{"compound": "Ba6MgSi2", "space_group": "Immm", "method": "DFT-r2SCAN", "computed energy band gap [eV]": 0.0}
{"compound": "TaIBr3", "space_group": "Immm", "method": "DFT-HSE06", "computed energy band gap [eV]": 1.9}
{"compound": "LaTeS", "space_group": "P4/nmm", "method": "DFT-HSE06", "computed energy band gap [eV]": 0.0}
{"compound": "Na4YSc3Se8", "space_group": "R-3m", "method": "DFT-HSE06", "computed energy band gap [eV]": 2.3}
{"compound": "MgTcBr6", "space_group": "P-31m", "method": "r2SCAN+rVV10", "computed energy band gap [eV]": 1.6}
{"compound": "K8Cr4UO18(NO3)2", "space_group": "P-1", "method": "DFT-r2SCAN", "computed energy band gap [eV]": 2.6}
{"compound": "RbF2", "space_group": "I4/mmm", "method": "DFT-HSE06", "computed energy band gap [eV]": 4.4}
{"compound": "Fr2CaI2Cl2", "space_group": "I4/mmm", "method": "DFT-HSE06", "computed energy band gap [eV]": 5.2}
{"compound": "NiV2(NH3)2O6", "space_group": "Pnma", "method": "DFT-HSE06", "computed energy band gap [eV]": 3.0}
{"compound": "Y5Ga2Ge", "space_group": "I4/mcm", "method": "DFT-r2SCAN", "computed energy band gap [eV]": 0.0}
{"compound": "ordered RaTe0.5Se0.5", "space_group": "R-3m", "method": "DFT-HSE06", "computed energy band gap [eV]": 2.6}
{"compound": "Ru(NH3)4(HSO3)2", "space_group": "P21/c", "method": "DFT-HSE06", "computed energy band gap [eV]": 4.5}
{"compound": "MnZr2TiS6", "space_group": "R3", "method": "DFT-HSE06", "computed energy band gap [eV]": 0.1}
{"compound": "Tl2Mn2TiTe6", "space_group": "C2/m", "method": "DFT-HSE06", "computed energy band gap [eV]": 0.0}
{"compound": "BaAlCl5", "space_group": "C2/c", "method": "DFT-HSE06", "computed energy band gap [eV]": 6.1}
{"compound": "YIr12B6", "space_group": "R-3m", "method": "DFT-r2SCAN", "computed energy band gap [eV]": 0.0}
{"compound": "Pd3CuAu", "space_group": "C2/c", "method": "DFT-HSE06", "computed energy band gap [eV]": 0.0}
{"compound": "C12H12CuN12", "space_group": "C2/c", "method": "DFT-HSE06", "computed energy band gap [eV]": 2.7}
{"compound": "CsErS2", "space_group": "R-3m", "method": "DFT-HSE06", "remark": "4f levels left out", "computed energy band gap [eV]": 3.0}
{"compound": "Y8Zn2S", "space_group": "C2/m", "method": "DFT-r2SCAN", "computed energy band gap [eV]": 0.0}
{"compound": "copper indium oxide", "space_group": "I-42d", "method": "DFT-HSE06", "computed energy band gap [eV]": 0.0}
{"compound": "Ca2ZnAs2", "space_group": "Cmc21", "method": "GW (G₀W₀@r2SCAN)", "computed energy band gap [eV]": 1.9}
{"compound": "ordered Sc2Te2.5Se0.5", "space_group": "C2/m", "method": "DFT-HSE06", "computed energy band gap [eV]": 0.0}
{"compound": "HfNi6Sn", "space_group": "P4/mmm", "method": "DFT-HSE06", "computed energy band gap [eV]": 0.0}